Simulation summary

PET-OMat-S (machine-learned potential) predicts that In$_3$NPAs (P3m1) (-0.75% uniaxial strain along [0001]) has a strain energy E$_s$ of 0.381 meV per atom and an applied uniaxial stress (σ > 0 for tension) of -0.720 GPa. PBE+D3(BJ) predicts that ordered Hf$_{0.5}$Ti$_{0.5}$S$_{0.5}$Se$_{1.5}$ (P3m1) (+0.75% uniaxial strain along [11-20]) has a strain energy E$_s$ of 0.383 meV per atom and an applied uniaxial stress (σ > 0 for tension) of 0.845 GPa. SevenNet-0 (machine-learned potential) predicts that HfGe$_4$SiN$_8$ (R3m) (+1.6% biaxial strain in the (10-10) plane) has a strain energy E$_s$ of 5.718 meV per atom and a mean in-plane stress (negative in compression) of 5.385 GPa. MACE-MPA-0 (machine-learned potential) predicts that alpha-potassium hydrogen difluoride (-1.5% uniaxial strain along [100]) has a strain energy E$_s$ of 0.435 meV per atom and an applied uniaxial stress (σ > 0 for tension) of -0.643 GPa. SevenNet-l3i5 (machine-learned potential) predicts that Mg3CdZn2O6 (P3m1) (-1% biaxial strain in the (0001) plane) has a strain energy E$_s$ of 1.396 meV per atom and a mean in-plane stress (negative in compression) of -1.740 GPa. GFN1-xTB (tight binding) predicts that CuPt7 (Fm-3m) (+0.5% uniaxial strain along [110]) has a strain energy E$_s$ of 0.024 meV per atom and an applied uniaxial stress (σ > 0 for tension) of 0.111 GPa. DFT-PBE predicts that TaNb2AsP2 (Cm) (+2% uniaxial strain along [100], other dimensions held) has a strain energy E$_s$ of 4.990 meV per atom and an applied uniaxial stress (σ > 0 for tension) of 4.968 GPa. DFT-PBEsol predicts that ordered Ge$_{0.2}$Si$_{0.8}$C (Cm) (+3% uniaxial strain along [010]) (remark: doubtful: it includes the strain energy of another functional's geometry) has a strain energy E$_s$ of 17.12 meV per atom. SevenNet-l3i5 (machine-learned potential) predicts that A-type Y2O3 (P-3m1) (+4.5% shear strain between [11-20] and [0001]) has a strain energy E$_s$ of 6.348 meV per atom and a shear stress τ of 3.245 GPa. PET-OMat-S (machine-learned potential) predicts that tantalum phosphide (P$\bar{6}$m2) (-2.25% biaxial strain in the (11-20) plane, other dimensions held) has a strain energy E$_s$ of 26.99 meV per atom and a mean in-plane stress (negative in compression) of -12.67 GPa. MACE-MPA-0 (machine-learned potential) gives Hf$_2$TiCN$_2$ (I4mm) (+1% biaxial strain in the (001) plane) a strain energy E$_s$ of 4.091 meV per atom and a mean in-plane stress (negative in compression) of 5.686 GPa. GFN1-xTB (tight binding) predicts that ZrTi3O8 (C222) (-1% uniaxial strain along [001]) has a strain energy E$_s$ of 0.532 meV per atom and an applied uniaxial stress (σ > 0 for tension) of -1.587 GPa. DFT-PBEsol predicts that In2AlP2Sb (Imm2) (+1% uniaxial strain along [001]) has a strain energy E$_s$ of 0.456 meV per atom and an applied uniaxial stress (σ > 0 for tension) of 0.562 GPa. PET-MAD-S 1.6 (machine-learned potential) gives VW (I4$_1$/amd) (-4.5% biaxial strain in the (001) plane, other dimensions held) a strain energy E$_s$ of 90.86 meV per atom and a mean in-plane stress (negative in compression) of -24.18 GPa. CHGNet 0.3.0 (machine-learned potential) gives SiGeC14 (Imm2) (+1.5% biaxial strain in the (100) plane, other dimensions held) a strain energy E$_s$ of 8.113 meV per atom and a mean in-plane stress (negative in compression) of 11.69 GPa. PET-MAD-S 1.6 (machine-learned potential) gives InSc$_3$O$_6$ (Cm) (+2.4% biaxial strain in the (010) plane) a strain energy E$_s$ of 13.45 meV per atom and a mean in-plane stress (negative in compression) of 7.074 GPa.